r2SCAN predicts that an In atom (bonded to 7 O; to 6 O without the defect; 3.08 Å from the defect) at interstitial H (charge -1; as a hydroxyl; nearest metals In at 2.4 Å, Zn at 2.5 Å, Ga at 2.6 Å, Zn at 2.9 Å and In at 3.0 Å) in amorphous-phase InGaZnO4 (remark: such values missed their lab check, which had only other elements; a learned potential made the glass; the structure isn't a minimum in HSE06; it may ionize in a larger cell; metals trap two of the electrons, and in HSE06 such forms are almost never as stable as charge +1; the sign means little, as η is near 1) has a quadrupole coupling C_Q of ¹¹⁵In of 298 MHz and a field-gradient asymmetry η of 0.98.